Calculated properties

initially bare Ge(100), with buckled dimers (p(2×2)), after adsorbing 12.5 N per nm², 1.28 nm² cell
functional: r2SCAN+rVV10
remark: a rebuilt layer, which a real surface needn't reach; from a provisional projection
mean ICOHP before the modification step for the back bonds to germanium that remain intact, at a lifted surface germanium atom bonded to 2 of the added nitrogen atoms: -4.55 eV
average ICOHP per intact back bond to Ge on the modified surface (raised surface Ge coordinated by 2 added N): -3.54 eV

pair of neutral O and Na atoms in vacuum, lowest electronic state found
functional: scalar-relativistic r2SCAN
highest occupied molecular orbital (HOMO) energy at r = 0.7 Å: -3.53 eV
highest occupied molecular orbital (HOMO) energy at r = 0.8 Å: -3.44 eV
highest occupied molecular orbital (HOMO) energy at r = 0.9 Å: -3.37 eV
highest occupied molecular orbital (HOMO) energy at r = 1 Å: -3.30 eV
highest occupied molecular orbital (HOMO) energy at r = 1.1 Å: -3.32 eV
highest occupied molecular orbital (HOMO) energy at r = 1.2 Å: -3.68 eV

an adatom of Hf on free-standing monolayer 1T-HfSe2
functional: rev-vdW-DF2
remark: depends on the cell's size; not checked against measurements
binding energy of the free neutral atom to the sheet (positive if bound): 4.89 eV

an adlayer of SiH on Si-terminated C49-TiSi2(021) (axes a < c < b), 1.36 nm² cell
functional: r2SCAN+rVV10//rev-vdW-DF2
remark: not checked against measurements
average formation energy per adsorbate at a coverage of 11.8 nm⁻², relative to gas-phase SiH4 and H2: -0.31 eV
average formation energy per adsorbate at a coverage of 12.5 nm⁻², relative to gas-phase SiH4 and H2: -0.26 eV

the aqueous cleavage of the Si-Br bond of Si(SiH3)3-Br (a cluster model of silicon after a halogen's etch) by HF, no further explicit waters, etchant at 1 mol/L, direct path with no adduct
functional: ωB97M-V/SMD//B3LYP-D4
remark: this method missed its lab check
gas-phase electronic contribution to the activation free energy at 25 °C: 106.4 kJ mol⁻¹
continuum solvation component of the Gibbs free energy barrier at 25 °C: 10.0 kJ mol⁻¹
ZPE part of the Gibbs barrier (25 °C): 2.1 kJ mol⁻¹
thermal enthalpy term ΔH‡_therm of the Gibbs energy of activation at 25 °C: -1.7 kJ mol⁻¹
entropy term (-TΔS) of the free energy barrier at 25 °C: 31.9 kJ mol⁻¹

ordered Hf0.5Zr0.5O2 [Pc, #7], C–Ta complex (C_{O}–Ta_{Hf}), polar orthorhombic phase, Hf and Zr in alternate (001) planes, charge -1, at a 4-fold site of O, C1 symmetry
functional: RPBE at r2SCAN's lattice
length of the defect's C-Ta bond: 1.957 Å

V_O with added F near the a-HfO2/a-SiO2 interface, 1.2 Å into the amorphous HfO2 from interface 1
functional: DFT-HSE06
remark: one site in one model; includes a wider rearrangement of the stack; not checked against measurements
energy to release F to an interstitial site 4.7 Å into amorphous HfO2, Fermi level at the CBM of amorphous HfO2: -1.45 eV

F on O's site in amorphous In-Ga-Zn oxide (In:Ga:Zn = 3:2:1), at an O site originally bonded to Ga at 1.89 Å, Zn at 1.94 Å, In at 2.18 Å, In at 2.49 Å, Fermi level at the conduction band minimum, against ½F2 and ½O2
functional: HISS
remark: a learned potential made the glass; not checked against measurements; one site in one model
formation energy of the defect in the +1 charge state: -0.39 eV
formation energy of the defect in the -1 charge state: 1.52 eV

As substituting for Si at the Σ13 (510)[001] symmetric tilt grain boundary in diamond-cubic Si, substituting for Si 3.5 Å from the boundary plane, charge 0, one solute atom per 1.51 nm²
functional: DFT-r2SCAN
remark: not checked against measurements; a carrier is delocalized, so it depends on the cell's size
solute binding energy relative to a substitutional site in bulk Si, negative if bound: -0.16 eV

the reaction Ir(MeCp)* → Ir(cyclo[C(CH2)CHCHCHCH])* + H* on Ir(111)
functional: rev-vdW-DF2
remark: this method missed its lab check; the barrier may be too low, as DFT didn't follow the whole path
E_a from the adsorbed reactant: 0.96 eV

[Y(H2O)8]³⁺(aq) + C3H2O4²⁻(aq) ⇌ [Y(C3H2O4)(H2O)5]⁺(aq) + 3 H2O, ligand, in any protonation state: malonate
functional: ωB97M-V/SMD//B3LYP-D4 with no outer waters
remark: this method missed its lab check; the method's mean absolute error on like measurements is 8.1 log units
log10 of the stability constant at 25 °C: 14.6
Δ_rG⦵(25 °C): -83.4 kJ mol⁻¹

the reaction NH3* + F* → NH2* + HF* on Mo(110) precovered with 10.7 F per nm², 1.12 nm² cell
functional: rev-vdW-DF2
remark: the layer has a lower arrangement that the search missed; the layer rearranges into a higher form than its reference, and a lower one may exist
transition-state N–H bond length for the bond being broken: 1.49 Å
H-F bond length in the transition state (forming bond): 1.07 Å
TS imaginary mode frequency with a frozen slab (absolute value): 246 cm-1
transition-state net Bader charge of the adsorbate: -0.50 e
zero-point energy contribution to the forward activation barrier: -0.12 eV

the aqueous conversion of [Zn(H3SiO4)2(H2O)3] (trigonal bipyramidal, singlet, ligand bound by 2 O, protonated at O ×6) to [Zn(H3SiO4)2(H2O)4] (octahedral, singlet, ligand bound by 2 O, protonated at O ×6), balanced by liquid water; ligand, in any protonation state: silicate
functional: r2SCAN-D4/SMD//B3LYP-D4 with no outer waters
remark: not checked against measurements
standard free energy change ΔG° at 25 °C: 4.0 kJ mol⁻¹

bare Ru(0001), reaction RuCp2 → C10H9Ru* + H* (by C-H scission; RuCp2 = bis(cyclopentadienyl)ruthenium) at a full inhibitor layer of bis(dimethylamino)dimethylsilane (bound by SiMe2(NMe2)2 → SiC6H17N2* + ½ H2; 1.9 per nm²), 1.57 nm² cell
functional: optB88-vdW//r2SCAN+rVV10
remark: not checked against measurements; the inhibitors move aside, over an unknown barrier
ΔE_rxn (separated reactants → adsorbed products): 0.17 eV

the gas-phase dissociative electron attachment e⁻ + ZrCl4(AsH3) → ZrCl3(AsH3) + Cl⁻
functional: PBE0-D3(BJ)//ωB97X-D3(BJ)
remark: not checked against measurements
0 K thermochemical threshold energy: 1.17 eV

tantalum nitride [P-6m2, #187], freestanding (11-20) thin film (t = 1.76 nm), 12 atomic layers, 300 K, current along [1-100]
functional: RPBE on rescaled r2SCAN geometries
remark: not checked against measurements
Sharvin conductance per unit width: 2.42 G₀/nm
ballistic conductance per unit cross-sectional area: 0.106 ×10¹⁵ S/m²
ballistic conductance per unit area relative to bulk: 2.55
bulk-normalized conductivity (CRTA, same τ as bulk): 1.56
majority-spin fraction of the ballistic conductance: 64 %

gas-phase dissociation HfCp2Me2 → HfCpMe2 + Cp
functional: ωB97M-V//ωB97X-D3(BJ)
remark: not checked against measurements
bond dissociation energy at 0 K: 4.53 eV

Pca2_1 ZrO2:(Y,Si) with 6.25% Y and 3.12% Si on the cation sublattice and 1.56% charge-compensating V_O on the O sublattice, stress-free, one quasi-random Zr29Y2SiO63 cell, single domain, axis 1 the long one and 3 along the polarization as counted from fluorite
functional: DFT (LDA)
remark: not checked against measurements
C11: 349 GPa
C22: 380 GPa
C33: 376 GPa
C23: 135 GPa
C13: 128 GPa
C12: 150 GPa

gaseous AlH2Cl, name: chlorodihydridoaluminium
functional: CCSD(T)//ωB97X-D3(BJ)
remark: not checked against measurements
EA_vert: 0.07 eV
adiabatic EA: 0.60 eV
anion VDE: 1.48 eV

reaction TiF(NH3)(g) + e⁻ → TiF(g) + NH3⁺(g) + 2e⁻
functional: ωB97M-V//ωB97X-D3(BJ)
remark: not checked against measurements; a ground state's spin is unsure
0 K thermochemical threshold energy: 10.98 eV

amorphous In-Ga oxide (In:Ga = 3:1), 108 O atoms, defect-free, quenched sample 2
functional: DFT-r2SCAN
remark: such values missed their lab check; a learned potential made the glass
all-site mean magnitude of C_Q (e²qQ/h) for ¹⁷O: 3.68 MHz
magnitude of the ¹⁷O quadrupole coupling constant C_Q averaged over the 53 atoms with 3 metal nearest neighbors: 4.76 MHz
magnitude of the ¹⁷O quadrupole coupling constant C_Q averaged over the 55 atoms with 4 metal nearest neighbors: 2.63 MHz

180° domain wall on (010) in ferroelectric orthorhombic Pca2_1 Hf0.5Zr0.5O2 with F substituted for O at the wall, with the tetragonal pattern kept and the polar layers in register, cations ordered in planes that alternate along c, charge +1, defect at (0.25, 0.75, 0.25) of the non-polar parent's cell, 3-fold O site, one defect per 53 Å² of wall, wall moving with oxygen staying in its cation tetrahedron
functional: r2SCAN+rVV10
remark: not checked against measurements
barrier to domain-wall motion in the defect-free reference, same wall area: 0.141 eV

CuAl [C2/m, #12], stoichiometric crystal, cell with β = 125°
functional: r2SCAN + transition-state theory with r2SCAN vibrations
remark: this method missed its lab check on diffusion in compounds; leaves out a mechanism that could be faster; a lower path may exist
Arrhenius activation energy of the a-axis mass-transport diffusion coefficient of complete formula units (not a tracer coefficient) at 300 °C: 1.97 eV
lg(D_∥a/(cm²/s)) for net, non-tracer transport of complete formula units, T = 100 °C: -27.2
lg(D_∥a/(cm²/s)) for net, non-tracer transport of complete formula units, T = 300 °C: -17.9
lg(D_∥a/(cm²/s)) for net, non-tracer transport of complete formula units, T = 400 °C: -15.3
frequency factor D_0 for net diffusion of complete formula units along [100], not tracer diffusion: 0.3 cm²/s
a-axis formula-unit diffusion activation volume for net mass transport, not tracer diffusion: 0.91 atomic volumes

amorphous SiO2 film surface with an areal OH density of 4.1/nm², reaction C4H12NOSi* + H* → C4H13NOSi at a full inhibitor layer of bis(dimethylamino)dimethylsilane (bound by SiMe2(NMe2)2 + H* → SiC4H12N* + C2H7N; 2.1 per nm²), 1.45 nm² cell
functional: transition-state theory on r2SCAN+rVV10
remark: this method missed its lab check on layers' densities and losses; one patch of a glass that a learned potential made; the adsorbed product is no minimum; the slab has a lower form
E_a for desorption of the gaseous product (Arrhenius, 250 °C): 0.50 eV
lg(A/s⁻¹), desorption of the gaseous product, T = 250 °C: 17.8
decadic logarithm of the rate constant for release of the gaseous product from the surface in s⁻¹ at 250 °C: 13.0